Calculations on CoPSe in P21/c (+2.4% biaxial strain in the (100) plane, other dimensions held) with DFT (PBEsol) (remark: doubtful: two programs disagree under PBEsol) yield an energy relative to the unstrained cell of 19.58 meV/atom.
Calculations on Ba1 Co2 Si1 in P6_3/mmc (biaxially strained by -2.4% in the (0001) plane) with DFT-LDA (remark: doubtful) yield an energy relative to the unstrained cell of 16.87 meV/atom and a mean in-plane stress, positive in tension of -6.164 GPa.
With SevenNet-l3i5 (machine-learned potential), we obtain for Mg2 S1 Se1 in P-4m2 (-3% strain along [100], no Poisson relaxation) an energy relative to the unstrained cell of 5.568 meV/atom and a uniaxial stress, positive in tension of -2.408 GPa.
With MACE-MPA-0 (machine-learned potential), we obtain for B1 Co2 Fe1 in Pnma ((100) biaxial strain, ε∥ = +1%, ε⊥ = 0) an energy relative to the unstrained cell of 3.008 meV/atom and a mean in-plane stress, positive in tension of 4.944 GPa.
With DFT (PBEsol), we obtain for Mo1 Ru2 Si3 Zr3 in Amm2 (-1.5% strain along [001], no Poisson relaxation) an energy relative to the unstrained cell of 4.260 meV/atom and a uniaxial stress, positive in tension of -5.648 GPa.
Calculations on Ru2Al3 in I4/mmm (-0.5% biaxial strain in the (001) plane) with PET-OMAD-S (machine-learned potential) yield an energy relative to the unstrained cell of 0.655 meV/atom and a mean in-plane stress, positive in tension of -1.572 GPa.
With PET-MAD-S 1.6 (machine-learned potential), we obtain for Ge1 Si1 in P-6m2 (biaxially strained by -0.75% in the (10-10) plane) an energy relative to the unstrained cell of 1.110 meV/atom and a mean in-plane stress, positive in tension of -1.199 GPa.
Calculations on Au2 Ca1 Ga2 Sr1 in P-3m1 (-3% strain along [0001], no Poisson relaxation) with DFT (r2SCAN) yield an energy relative to the unstrained cell of 4.283 meV/atom and a uniaxial stress, positive in tension of -1.812 GPa.
Calculations on praseodymium oxysulphide (Pr2O2S) in P-3m1 (biaxially strained by +1% in the (11-20) plane) with SevenNet-l3i5 (machine-learned potential) yield an energy relative to the unstrained cell of 2.000 meV/atom and a mean in-plane stress, positive in tension of 1.650 GPa.
Calculations on B4 Hf1 Zr1 in P6/mmm ((10-10) biaxial strain, ε∥ = -3%, ε⊥ = 0) with PET-OMat-S (machine-learned potential) yield an energy relative to the unstrained cell of 38.52 meV/atom and a mean in-plane stress, positive in tension of -21.71 GPa.
Calculations on tetrataenite (FeNi) (uniaxially strained by +1.2% along [001]) with PET-OMat-S (machine-learned potential) yield an energy relative to the unstrained cell of 0.879 meV/atom and a uniaxial stress, positive in tension of 2.094 GPa.
Calculations on Co2 Fe3 Mn6 Ni1 in Cm ((001) biaxial strain, ε∥ = +1.5%, ε⊥ = 0) with PET-OMAD-S (machine-learned potential) yield an energy relative to the unstrained cell of 8.919 meV/atom and a mean in-plane stress, positive in tension of 9.089 GPa.
With DFT (r2SCAN), we obtain for calcium ferrite-type CaAl2O4 in Pnma ((001) biaxial strain, ε∥ = +3%, ε⊥ = 0) (remark: doubtful) an energy relative to the unstrained cell of 23.05 meV/atom.
Calculations on C20H16Br2 in P-1 (-0.8% biaxial strain in the (001) plane) with rVV10 yield an energy relative to the unstrained cell of 0.094 meV/atom and a mean in-plane stress, positive in tension of -0.196 GPa.
With GFN1-xTB (tight binding), we obtain for Pb4 S1 Te3 in P4/mmm (uniaxially strained by +2% along [001]) an energy relative to the unstrained cell of 10.22 meV/atom and a uniaxial stress, positive in tension of 5.498 GPa.
With EAM (force field), we obtain for Ni1 Pt2 Ta1 in I4/mmm (uniaxially strained by +3% along [001]) (remark: doubtful: it relaxed to a cell whose proportions differ from the given one's by over 8%) an energy relative to the unstrained cell of 3.369 meV/atom and a uniaxial stress, positive in tension of 2.565 GPa.
Calculations on magnesium orthostannate (Mg2SnO4) in C2/m (+1.5% strain along [100], no Poisson relaxation) with PET-OMat-S (machine-learned potential) yield an energy relative to the unstrained cell of 1.429 meV/atom and a uniaxial stress, positive in tension of 2.491 GPa.
Calculations on Cd3 S2 Te1 in Cm (biaxially strained by +1.5% in the (001) plane) with Stillinger-Weber (force field) yield an energy relative to the unstrained cell of 4.188 meV/atom and a mean in-plane stress, positive in tension of 1.592 GPa.
Calculations on Sb8Se9 in R-3m (-1% biaxial strain in the (0001) plane) with rev-vdW-DF2 yield an energy relative to the unstrained cell of 1.498 meV/atom and a mean in-plane stress, positive in tension of -0.849 GPa.
With SOGGA, we obtain for In2Al5As4Sb3 in R3m (+1.5% uniaxial strain along [0001]) an energy relative to the unstrained cell of 1.797 meV/atom and a uniaxial stress, positive in tension of 1.452 GPa.
Calculations on GaIn3N2Sb2 in Pm (+2.4% uniaxial strain along [001], other dimensions held) with DFT (PBEsol) (remark: doubtful) yield an energy relative to the unstrained cell of 3.392 meV/atom.
Calculations on LiHTe in Pmc21 (+0.75% biaxial strain in the (100) plane) with MACE-MPA-0 (machine-learned potential) yield an energy relative to the unstrained cell of 0.160 meV/atom and a mean in-plane stress, positive in tension of 0.143 GPa.
With DFT-LDA, we obtain for cubic Mn3Ga in Fm-3m (+3% biaxial strain in the (111) plane, other dimensions held) an energy relative to the unstrained cell of 28.91 meV/atom and a mean in-plane stress, positive in tension of 13.27 GPa.
With PET-MAD-S 1.6 (machine-learned potential), we obtain for AuAg8 in I4/mmm (+1.5% biaxial strain in the (001) plane) an energy relative to the unstrained cell of 1.881 meV/atom and a mean in-plane stress, positive in tension of 1.081 GPa.
Calculations on Al1 Co2 Cu4 in C2/m ((001) biaxial strain, ε∥ = -3%, ε⊥ = 0) with DFT (PBEsol) (remark: doubtful) yield an energy relative to the unstrained cell of 23.55 meV/atom.
With MACE-MPA-0 (machine-learned potential), we obtain for Ag2 Cu1 Li3 in Amm2 (biaxially strained by -2% in the (001) plane) an energy relative to the unstrained cell of 2.751 meV/atom and a mean in-plane stress, positive in tension of -1.434 GPa.
With SevenNet-0 (machine-learned potential), we obtain for Cu2 Hf1 Te3 in C2/m (uniaxially strained by -1.2% along [100]) an energy relative to the unstrained cell of 0.505 meV/atom and a uniaxial stress, positive in tension of -0.535 GPa.
Calculations on Au1 In4 La12 Pd1 in P-62m (biaxially strained by -2.25% in the (0001) plane) with hybrid DFT (HSE06) (remark: doubtful) yield an energy relative to the unstrained cell of 5.839 meV/atom.
With PET-OMat-S (machine-learned potential), we obtain for Co1 Ru3 Si5 W1 in P4mm ((001) biaxial strain, ε∥ = +2.4%, ε⊥ = 0) an energy relative to the unstrained cell of 22.45 meV/atom and a mean in-plane stress, positive in tension of 11.26 GPa.
Calculations on Ca1 K2 Se2 in P-3m1 (biaxially strained by +0.8% in the (10-10) plane) with DFT (PBEsol) yield an energy relative to the unstrained cell of 0.187 meV/atom and a mean in-plane stress, positive in tension of 0.268 GPa.
With Buckingham (force field), we obtain for anatase titanium(IV) oxide in I4_1/amd (biaxially strained by -1% in the (001) plane) an energy relative to the unstrained cell of 3.091 meV/atom and a mean in-plane stress, positive in tension of -4.408 GPa.
With MACE-MPA-0 (machine-learned potential), we obtain for hafnium indium carbide MAX phase (uniaxially strained by -3% along [1-100]) an energy relative to the unstrained cell of 11.72 meV/atom and a uniaxial stress, positive in tension of -7.142 GPa.